Calculated properties

| crystal | symmetry | system | method | remark | substitution energy [eV] |
|---|---|---|---|---|---|
| Ba3LaTe4 | Cmmm, No. 65 | substitutional calcium on the barium site (site 1 of 2), on 1 of 12 sublattice sites | BEEF-vdW | doubtful: it includes the strain energy of another functional's geometry | 0.88 |
| TiTa3Co8 | P-4m2, No. 115 | substitutional tungsten on the tantalum site (next to 12 Co and 4 Ta), on 1 of 6 sublattice sites | r2SCAN+rVV10 | doubtful: it includes the strain energy of another functional's geometry | 0.48 |
| ZrNiAuAl | P-6m2 | Pd substituting for Ni, 1 in 8 | GGA-PBEsol | - | -0.47 |
| magnesium fluorotitanate | Fm-3m, No. 225 | substitutional calcium on the magnesium site, on 1 of 8 sublattice sites | r2SCAN+D3(BJ)-ATM | - | -1.31 |
| Nb2CN | Cmc2_1, No. 36 | substitutional sulfur on the nitrogen site, on 1 of 8 sublattice sites | HSE | - | 0.71 |
| Ag2ZnSnS3Te | P1, No. 1 | substitutional selenium on the sulfur site (site 2 of 2), on 1 of 15 sublattice sites | mBEEF | doubtful: it includes the strain energy of another functional's geometry | 0.11 |
| LuCo2Ge2 | I4/mmm, No. 139 | substitutional indium on the germanium site, on 1 of 10 sublattice sites | SevenNet-l3i5 (machine-learned potential) | - | 1.67 |
| TiPdPb | F-43m, No. 216 | substitutional antimony on the lead site, on 1 of 8 sublattice sites | OFR2 | doubtful: it includes the strain energy of another functional's geometry | -0.60 |
| MAX-phase niobium gallium carbide | - | substitutional cadmium on the gallium site, on 1 of 8 sublattice sites | PET-OMAD-S (machine-learned potential) | - | 1.14 |
| ferroelectric lithium metaniobate | R3c, No. 161 | substitutional platinum on the niobium site, on 1 of 8 sublattice sites | vdW-DF-C09 | doubtful: it includes the strain energy of another functional's geometry | 9.14 |
| pyrite-type iron difluoride | - | substitutional copper on the iron site, on 1 of 16 sublattice sites | r²SCAN | - | -2.27 |
| Hf8C4N | R-3m, No. 166 | substitutional bismuth on the hafnium site (3-fold site), on 1 of 16 sublattice sites | SCAN+rVV10 | doubtful: it includes the strain energy of another functional's geometry | 4.15 |
| bixbyite diindium trioxide | - | substitutional platinum on the indium site (site 1 of 2), on 1 of 16 sublattice sites | GGA-PBEsol | - | 3.31 |
| Ca2Pd6Sb | C2/m, No. 12 | substitutional lithium on the palladium site (10-fold site), on 1 of 24 sublattice sites | HSE | doubtful: it includes the strain energy of another functional's geometry | 0.07 |
| Ta2RuCo5 | Cmmm, No. 65 | substitutional zirconium on the tantalum site, on 1 of 8 sublattice sites | OFR2 | doubtful: it includes the strain energy of another functional's geometry | 0.33 |
| Ba2CaS3 | P-3m1, No. 164 | substitutional sodium on the barium site, on 1 of 8 sublattice sites | PBEsol+D3(BJ) | doubtful: it includes the strain energy of another functional's geometry | 3.76 |
| infinite-layer SrCuO2 | P4/mmm, No. 123 | substitutional gold on the copper site, on 1 of 8 sublattice sites | mBEEF | doubtful: it includes the strain energy of another functional's geometry | 1.12 |
| CsLaTe2 | R3m, No. 160 | substitutional bismuth on the tellurium site (site 1 of 2), on 1 of 14 sublattice sites | r2SCAN+D4 | - | 2.83 |
| BaPd2Al3 | Cmcm, No. 63 | substitutional silver on the palladium site, on 1 of 8 sublattice sites | mBEEF | doubtful: it includes the strain energy of another functional's geometry | 1.55 |
| InGa2P3 | Pmn21 | Ge substituting for P (next to 1 Ga and 3 In), 1 in 12 | LDA | - | 1.35 |
| NaHgPO4 | Cmcm, No. 63 | substitutional fluorine on the oxygen site (site 2 of 2), on 1 of 16 sublattice sites | r²SCAN | - | 0.13 |
| Co3Si7 | Im-3m, No. 229 | substitutional germanium on the silicon site (4-fold site), on 1 of 28 sublattice sites | PET-OMat-S (machine-learned potential) | - | 0.32 |
| Nb2WS4Se2 | - | P substituting for Se in a sheet, 1 in 8 | r²SCAN | - | 1.53 |
| Sr2Pt4Ga3Si | C222, No. 21 | substitutional zinc on the gallium site (4-fold site), on 1 of 9 sublattice sites | r²SCAN | - | 0.28 |